First-principles data

r2SCAN+rVV10 shifted to the HSE06 gap predicts that CdI₂ (space group R3̄m, No. 166) has a photon energy at which the direct absorption coefficient reaches 1 μm⁻¹ of 3.65 eV, a calculated blueshift of the absorption onset from the bandgap of 0.39 eV, a photon energy at which the direct absorption coefficient reaches 10 μm⁻¹ of 3.98 eV, a direct optical absorption coefficient α at λ = 589 nm of 0.00 per μm and a η_max of an ideal 0.5 μm thick solar cell (direct transitions only) of 0.7 %.